| Formula | System | Functional | Remark | Result |
|---|---|---|---|---|
| amorphous indium gallium oxide with an atomic In:Ga ratio of 1:2 | O atom (bonded to 1 In and 3 Ga; 3.43 Å from the defect) at an O vacancy (charge +2; the missing O was bonded to 1 In and 2 Ga; nearest metals Ga at 2.0 Å, Ga at 2.3 Å, In at 2.5 Å, Ga at 2.9 Å and Ga at 3.1 Å) | LAK on r2SCAN geometries | such values missed their lab check; a learned potential made the glass | ¹⁷O QCC (C_Q) -2.72 MHz |
| amorphous indium zinc oxide with an atomic In:Zn ratio of 1:1 | O atom (bonded to 2 In and 2 Zn; 3.50 Å from the defect) at interstitial H (charge -1; as a hydroxyl; nearest metals Zn at 2.5 Å, Zn at 2.7 Å, In at 2.8 Å, In at 2.8 Å and In at 3.0 Å) | LAK on r2SCAN geometries | such values missed their lab check; a learned potential made the glass; it may ionize in a larger cell; metals trap two of the electrons, and in HSE06 such forms are almost never as stable as charge +1 | ¹⁷O QCC (C_Q) 3.86 MHz |
| amorphous multicomponent oxide with In, Ga and Zn cations in a mole ratio of 2:1:2 | O atom (bonded to 2 In, 1 Ga and 1 Zn; 3.18 Å from the defect) at interstitial H (charge -1; as a hydroxyl; nearest metals In at 2.6 Å, Zn at 2.6 Å, Zn at 2.6 Å, In at 2.7 Å and In at 2.8 Å) | r²SCAN | such values missed their lab check; a learned potential made the glass; it may ionize in a larger cell; metals trap two of the electrons, and in HSE06 such forms are almost never as stable as charge +1 | ¹⁷O QCC (C_Q) -3.71 MHz; quadrupole asymmetry parameter η 0.60 |
| low-density amorphous structure of InGaZnO<sub>4</sub> at 5.53 grams per cubic centimetre | O atom (bonded to 1 In, 1 Ga and 1 Zn; 2.59 Å from the defect) at an O vacancy holding one H (charge -1; as H on metal; the missing O was bonded to 1 Ga and 2 Zn; nearest metals Zn at 1.2 Å, Zn at 1.8 Å, Ga at 1.9 Å, Zn at 3.3 Å and Ga at 3.8 Å) | LAK on r2SCAN geometries | such values missed their lab check; a learned potential made the glass; it may ionize in a larger cell; metals trap two of the electrons, and in HSE06 such forms are almost never as stable as charge +1 | ¹⁷O QCC (C_Q) 4.42 MHz |
| amorphous multicomponent oxide with In, Ga and Zn cations in a mole ratio of 5:1:3 | O atom (bonded to 3 In and 1 Zn at 2.00 to 2.37 Å), non-defective cell, melt-quench realization 5 | r²SCAN | such values missed their lab check; a learned potential made the glass | ¹⁷O QCC (C_Q) 1.23 MHz; quadrupole asymmetry parameter η 0.40 |
| amorphous gallium zinc oxide with an atomic Ga:Zn ratio of 5:1 | O atom (bonded to 3 Ga; 3.98 Å from the defect) at interstitial H (charge -1; as a hydroxyl; nearest metals Ga at 2.3 Å, Ga at 2.5 Å, Ga at 2.6 Å, Zn at 2.7 Å and Ga at 2.9 Å) | LAK on r2SCAN geometries | such values missed their lab check; a learned potential made the glass; metals trap two of the electrons | ¹⁷O QCC (C_Q) 5.80 MHz |
| amorphous multicomponent oxide with In, Ga and Zn cations in a mole ratio of 1:2:1 | O atom (bonded to 1 In, 2 Ga and 1 Zn; 2.79 Å from the defect) at an O vacancy holding one H (charge +1; as H on metal; the missing O was bonded to 1 In and 2 Ga; nearest metals Ga at 1.8 Å, In at 2.3 Å, Zn at 2.8 Å, Zn at 2.8 Å and Zn at 3.1 Å) | LAK on r2SCAN geometries | such values missed their lab check; a learned potential made the glass | ¹⁷O QCC (C_Q) 2.08 MHz |
| amorphous Ga-Zn oxide (Ga:Zn = 1:2) | O atom (bonded to 2 Ga and 2 Zn at 1.89 to 2.07 Å), defect-free, quenched sample 5 | HSE06 on r2SCAN geometries | such values missed their lab check; a learned potential made the glass | ¹⁷O QCC (C_Q) 2.60 MHz |
| amorphous Ga-Zn oxide (Ga:Zn = 1:5) | O atom (bonded to 4 Zn; 3.20 Å from the defect) at an O vacancy (charge +2; the missing O was bonded to 1 Ga and 3 Zn; nearest metals Zn at 2.0 Å, Zn at 2.4 Å, Zn at 2.6 Å, Ga at 2.6 Å and Zn at 3.0 Å) | HSE06 on r2SCAN geometries | such values missed their lab check; a learned potential made the glass | ¹⁷O QCC (C_Q) 2.38 MHz |
| amorphous multicomponent oxide with In, Ga and Zn cations in a mole ratio of 3:2:1 | O atom (bonded to 2 In and 1 Ga; 3.08 Å from the defect) at interstitial H (charge +1; as a hydroxyl; nearest metals Ga at 2.4 Å, In at 2.5 Å, In at 2.8 Å, In at 2.9 Å and In at 3.0 Å) | HSE06 on r2SCAN geometries | such values missed their lab check; a learned potential made the glass | ¹⁷O QCC (C_Q) 5.59 MHz |
| amorphous indium zinc oxide with an atomic In:Zn ratio of 2:1 | O atom (bonded to 3 In and 1 Zn; 1.74 Å from the defect) at two interstitial H from a split H2 (charge 0; as one H on metal and a hydroxyl; the metals nearest to either H are Zn at 1.6 Å, Zn at 1.7 Å, In at 2.6 Å, Zn at 2.6 Å and In at 2.6 Å) | LAK on r2SCAN geometries | such values missed their lab check; a learned potential made the glass | ¹⁷O QCC (C_Q) 2.57 MHz |
| amorphous multicomponent oxide with In, Ga and Zn cations in a mole ratio of 1:1:4 | O atom (bonded to 1 In, 1 Ga and 1 Zn at 1.85 to 2.11 Å), non-defective cell, melt-quench realization 5 | r²SCAN | such values missed their lab check; a learned potential made the glass | ¹⁷O QCC (C_Q) 4.81 MHz; quadrupole asymmetry parameter η 0.61 |
| amorphous In-Ga-Zn oxide (In:Ga:Zn = 4:1:1) | O atom (bonded to 1 In and 2 Zn at 1.88 to 2.07 Å), defect-free, quenched sample 7 | r²SCAN | such values missed their lab check; a learned potential made the glass | ¹⁷O QCC (C_Q) 5.30 MHz; quadrupole asymmetry parameter η 0.07 |
| amorphous gallium zinc oxide with an atomic Ga:Zn ratio of 2:1 | O atom (bonded to 3 Ga; 3.58 Å from the defect) at interstitial H (charge +1; as a hydroxyl; nearest metals Ga at 2.4 Å, Zn at 2.5 Å, Zn at 2.6 Å, Ga at 2.8 Å and Ga at 3.1 Å) | HSE06 on r2SCAN geometries | such values missed their lab check; a learned potential made the glass | ¹⁷O QCC (C_Q) 5.41 MHz |
| amorphous multicomponent oxide with In, Ga and Zn cations in a mole ratio of 2:3:1 | O atom (bonded to 1 In, 2 Ga and 1 Zn at 1.86 to 2.33 Å), non-defective cell, melt-quench realization 7 | r²SCAN | such values missed their lab check; a learned potential made the glass | ¹⁷O QCC (C_Q) -3.02 MHz; quadrupole asymmetry parameter η 0.66 |
| amorphous Ga2O3 | O atom (bonded to 3 Ga; 3.06 Å from the defect) (the lower in coupling of 2 such) at an O vacancy with one H 3.0 Å away (charge -1; as H on metal; the missing O was bonded to 3 Ga; the metals nearest to the vacant site are Ga at 1.5 Å, Ga at 1.8 Å, Ga at 2.3 Å, Ga at 3.2 Å and Ga at 3.5 Å) | HSE06 on r2SCAN geometries | such values missed their lab check; a learned potential made the glass; metals trap two of the electrons | ¹⁷O QCC (C_Q) -5.00 MHz |
| amorphous indium zinc oxide with an atomic In:Zn ratio of 1:3 | O atom (bonded to 1 In and 3 Zn; 2.79 Å from the defect) at an O vacancy holding one H (charge -1; as H on metal; the missing O was bonded to 2 In and 1 Zn; nearest metals Zn at 1.9 Å, In at 2.1 Å, In at 2.2 Å, Zn at 2.6 Å and Zn at 2.9 Å) | LAK on r2SCAN geometries | such values missed their lab check; a learned potential made the glass; it may ionize in a larger cell; metals trap two of the electrons, and in HSE06 such forms are almost never as stable as charge +1 | ¹⁷O QCC (C_Q) 2.82 MHz |
| amorphous form of In<sub>2</sub>O<sub>3</sub> | O atom (bonded to 3 In at 2.06 to 2.12 Å) (the lower in coupling of 2 such), non-defective cell, melt-quench realization 6 | HSE06 on r2SCAN geometries | such values missed their lab check; a learned potential made the glass | ¹⁷O QCC (C_Q) 5.14 MHz |
| amorphous multicomponent oxide with In, Ga and Zn cations in a mole ratio of 10:1:1 | O atom (bonded to 4 In; 3.43 Å from the defect) at interstitial H (charge -1; as a hydroxyl; nearest metals Zn at 2.5 Å, In at 2.6 Å, In at 2.8 Å, In at 2.9 Å and In at 3.3 Å) | HSE06 on r2SCAN geometries | such values missed their lab check; a learned potential made the glass; it may ionize in a larger cell; metals trap two of the electrons, and in HSE06 such forms are almost never as stable as charge +1 | ¹⁷O QCC (C_Q) 2.08 MHz |
| amorphous multicomponent oxide with In, Ga and Zn cations in a mole ratio of 2:1:3 | O atom (bonded to 1 In and 4 Zn; 3.13 Å from the defect) at an O vacancy (charge +2; the missing O was bonded to 2 In and 1 Zn; nearest metals Zn at 2.4 Å, Zn at 2.6 Å, In at 2.7 Å, In at 3.0 Å and In at 3.1 Å) | HSE06 on r2SCAN geometries | such values missed their lab check; a learned potential made the glass | ¹⁷O QCC (C_Q) -1.94 MHz |
| amorphous In-Ga oxide (In:Ga = 2:1) | O atom (bonded to 4 In; 2.93 Å from the defect) at interstitial H (charge +1; as a hydroxyl; nearest metals In at 2.5 Å, In at 2.6 Å, Ga at 2.6 Å, In at 3.0 Å and In at 3.3 Å) | HSE06 on r2SCAN geometries | such values missed their lab check; a learned potential made the glass; the sign means little, as η is near 1 | ¹⁷O QCC (C_Q) 2.20 MHz |
| amorphous indium gallium oxide with an atomic In:Ga ratio of 3:1 | O atom (bonded to 4 In; 1.87 Å from the defect) at interstitial H (charge +1; as a hydroxyl; nearest metals In at 2.6 Å, Ga at 2.6 Å, Ga at 2.7 Å, In at 2.9 Å and In at 2.9 Å) | r²SCAN | such values missed their lab check; a learned potential made the glass; the sign means little, as η is near 1 | ¹⁷O QCC (C_Q) 4.72 MHz; quadrupole asymmetry parameter η 0.97 |
| amorphous Ga-Zn oxide (Ga:Zn = 1:1) | O atom (of a hydroxyl; neighbours Ga at 1.88 Å (which has 4 O), Ga at 1.90 Å (4 O); H at 1.003 Å; 1.0 Å from the defect) at interstitial H (charge +1; as a hydroxyl; nearest metals Ga at 2.4 Å, Ga at 2.5 Å, Zn at 2.8 Å, Zn at 2.8 Å and Ga at 3.0 Å) | LAK on r2SCAN geometries | such values missed their lab check; a learned potential made the glass | ¹⁷O QCC (C_Q) 7.06 MHz; quadrupole asymmetry parameter η 0.46 |
| amorphous multicomponent oxide with In, Ga and Zn cations in a mole ratio of 1:4:1 | O atom (bonded to 1 In and 2 Ga; 3.49 Å from the defect) at an O vacancy (charge 0; the missing O was bonded to 3 Ga; nearest metals Ga at 1.5 Å, Ga at 1.6 Å, Ga at 2.6 Å, Ga at 3.5 Å and Zn at 3.5 Å) | LAK on r2SCAN geometries | such values missed their lab check; a learned potential made the glass | ¹⁷O QCC (C_Q) 4.95 MHz |
| amorphous indium gallium oxide with an atomic In:Ga ratio of 1:5 | O atom (bonded to 3 Ga; 2.39 Å from the defect) at interstitial H (charge -1; as H on metal; nearest metals Ga at 1.6 Å, Ga at 1.9 Å, Ga at 2.6 Å, Ga at 2.9 Å and Ga at 3.0 Å) | LAK on r2SCAN geometries | such values missed their lab check; a learned potential made the glass; usually not the lowest form at this charge | ¹⁷O QCC (C_Q) 4.57 MHz |
| amorphous multicomponent oxide with In, Ga and Zn cations in a mole ratio of 1:3:6 | O atom (bonded to 3 Zn at 1.84 to 1.93 Å), non-defective cell, melt-quench realization 8 | r²SCAN | such values missed their lab check; a learned potential made the glass | ¹⁷O QCC (C_Q) 3.48 MHz; quadrupole asymmetry parameter η 0.20 |
| amorphous In-Zn oxide (In:Zn = 1:5) | O atom (bonded to 4 Zn; 3.55 Å from the defect) at interstitial H (charge +1; as a hydroxyl; nearest metals Zn at 2.2 Å, Zn at 2.4 Å, Zn at 2.5 Å, Zn at 2.6 Å and Zn at 3.0 Å) | r²SCAN | such values missed their lab check; a learned potential made the glass; includes a lasting rearrangement of the glass | ¹⁷O QCC (C_Q) 2.05 MHz; quadrupole asymmetry parameter η 0.31 |
| amorphous multicomponent oxide with In, Ga and Zn cations in a mole ratio of 1:3:2 | O atom (bonded to 2 In and 2 Ga; 3.18 Å from the defect) at an O vacancy holding one H (charge +1; as H on metal; the missing O was bonded to 2 Ga and 1 Zn; nearest metals Ga at 1.8 Å, Ga at 1.9 Å, Zn at 2.2 Å, Ga at 2.9 Å and Zn at 3.4 Å) | r²SCAN | such values missed their lab check; a learned potential made the glass | ¹⁷O QCC (C_Q) -3.43 MHz; quadrupole asymmetry parameter η 0.70 |
| amorphous multicomponent oxide with In, Ga and Zn cations in a mole ratio of 3:1:1 | O atom (bonded to 3 In and 1 Ga; 3.14 Å from the defect) at an O vacancy holding one H (charge -1; as H on metal; the missing O was bonded to 4 In; nearest metals In at 2.2 Å, In at 2.3 Å, In at 2.5 Å, In at 2.6 Å and Ga at 3.5 Å) | r²SCAN | such values missed their lab check; a learned potential made the glass; it may ionize in a larger cell; metals trap two of the electrons, and in HSE06 such forms are almost never as stable as charge +1; the sign means little, as η is near 1 | ¹⁷O QCC (C_Q) 3.02 MHz; quadrupole asymmetry parameter η 0.90 |
| amorphous In-Ga-Zn oxide (In:Ga:Zn = 5:1:6) | O atom (bonded to 3 In; 3.95 Å from the defect) at interstitial H (charge -1; as a hydroxyl; nearest metals Zn at 2.4 Å, Zn at 2.4 Å, In at 2.6 Å, In at 2.7 Å and Ga at 3.1 Å) | LAK on r2SCAN geometries | such values missed their lab check; a learned potential made the glass; it may ionize in a larger cell; metals trap two of the electrons, and in HSE06 such forms are almost never as stable as charge +1 | ¹⁷O QCC (C_Q) 4.57 MHz |
| amorphous indium gallium oxide with an atomic In:Ga ratio of 1:1 | O atom (bonded to 2 In and 2 Ga; 3.05 Å from the defect) at an O vacancy (charge 0; the missing O was bonded to 3 Ga; nearest metals Ga at 1.5 Å, Ga at 1.6 Å, Ga at 2.4 Å, In at 3.4 Å and Ga at 3.4 Å) | r²SCAN | such values missed their lab check; a learned potential made the glass | ¹⁷O QCC (C_Q) 2.99 MHz; quadrupole asymmetry parameter η 0.44 |